LuAgSi in P$\bar{6}$2m, Lu(4d) photoemission peak, reference: lutetium, in space group 194
functional: r²SCAN
binding energy shift: 0.42 eV
initial state part of the shift: 0.16 eV
screening part of the shift: 0.26 eV